- TiRuCoCu (Pmmm): DFT (LDA) mean density of states in a window of roughly ±0.2 eV centred on E<sub>F</sub> 0.957 states/eV per atom, average electron speed at the Fermi level 2.821 10⁵ m/s, spin polarization ratio near the Fermi energy -27.77 %, maximum local spin moment 0.949 μ_B, magnetocrystalline anisotropy per atom (positive favours an easy axis over an easy plane) 0.005 meV per atom, K<sub>MCA</sub> (> 0 for an easy axis) 0.063 MJ/m³
- HfPd<sub>3</sub>Si<sub>5</sub> (Imm2): DFT-PBEsol mean density of states in a window of roughly ±0.2 eV centred on E<sub>F</sub> 0.370 states/eV per atom
- Nb<sub>3</sub>C<sub>4</sub> (Immm): DFT-PBEsol mean density of states in a window of roughly ±0.2 eV centred on E<sub>F</sub> 0.451 states/eV per atom
- Pt<sub>2</sub>Ge (P6<sub>3</sub>/mmc), constrained to the Ni<sub>2</sub>Ge lattice: DFT-PBEsol mean density of states in a window of roughly ±0.2 eV centred on E<sub>F</sub> 0.409 states/eV per atom
- Cr<sub>2</sub>Ir<sub>2</sub>CoNi (Pm): MS2 mean density of states in a window of roughly ±0.2 eV centred on E<sub>F</sub> 0.914 states/eV per atom
- Y<sub>3</sub>RhAgPdGa<sub>3</sub> (P-6), under uniaxial strain of -0.75% in the [11-20] direction: r2SCAN+D3(BJ) mean density of states in a window of roughly ±0.2 eV centred on E<sub>F</sub> 0.757 states/eV per atom, total energy per atom referenced to zero strain 0.222 meV per atom, uniaxial tensile stress (negative in compression) -0.538 GPa
- 4H-Ag (P63/mmc), +2% uniaxial strain along [11-20]: PBEsol+SOC mean density of states in a window of roughly ±0.2 eV centred on E<sub>F</sub> 0.280 states/eV per atom, average electron speed at the Fermi level 13.46 10⁵ m/s
- MnCu<sub>4</sub>S<sub>5</sub> (I-4): BEEF-vdW mean density of states in a window of roughly ±0.2 eV centred on E<sub>F</sub> 0.490 states/eV per atom, spin polarization ratio near the Fermi energy 32.93 %, maximum local spin moment 1.829 μ_B